First-principles data

## Rh2In2Sn in #164
DFT (LDA) results
density of electronic states g(E) within roughly 0.2 eV on either side of the Fermi level: 0.453 states/eV per atom

## Zr2FeSi2 in #127
BEEF-vdW results
density of electronic states g(E) within roughly 0.2 eV on either side of the Fermi level: 0.581 states/eV per atom

## MgIr2(10-10) in #194, film 4.5 angstroms in thickness
DFT-PBEsol results
density of electronic states g(E) within roughly 0.2 eV on either side of the Fermi level: 0.751 states/eV per atom

## Co3Pd2Ni5 in #8, neutral Pd vacancy defect (next to 2 Co, 6 Ni and 5 Pd), 30 atoms/cell
DFT-PBEsol results
density of electronic states g(E) within roughly 0.4 eV on either side of the Fermi level: 1.301 states/eV per atom
spin polarization near E_F: -67.57 %
total spin moment per cell: 27.38 μ_B
highest spin magnetic moment among all atomic sites: 1.903 μ_B